Simulation summary

optB88-vdW predicts that Mo2Ag2Cu in I4mm (at 12 GPa) has a DOS near EF (about ±0.2 eV) of 0.663 states/eV per atom. r2SCAN+SOC predicts that Mg3RhGa2 in Immm, orthorhombic (uniaxial [100] strain of +1%) has a DOS near EF (about ±0.2 eV) of 0.428 states/eV per atom, a strain energy per atom of -0.007 meV atom⁻¹ and a σ (uniaxial, tension positive) of 0.060 GPa. LDA gives Pt3Se4Te2 in P3m1 (at 0.5 GPa) a DOS near EF (about ±0.2 eV) of 0.346 states/eV per atom. BEEF-vdW gives TiTaAlC in P-3m1, trigonal a DOS near EF (about ±0.2 eV) of 0.287 states/eV per atom and a relative energy E_rel (reference: P63mc structure) of 32.18 meV atom⁻¹. r2SCAN predicts that PbWF6 in R-3, rhombohedral has a DOS near EF (about ±0.2 eV) of 1.789 states/eV per atom. PBEsol predicts that MgAgO2 in Cmmm, orthorhombic has a DOS near EF (about ±0.2 eV) of 0.249 states/eV per atom. optB86b-vdW gives ordered Sn0.5Ge0.5 in P-6m2, hexagonal (uniaxial [0001] strain of -0.75%) a DOS near EF (about ±0.2 eV) of 0.048 states/eV per atom. GAM gives Zr2ReRh in P4/mmm, tetragonal a DOS near EF (about ±0.2 eV) of 0.343 states/eV per atom.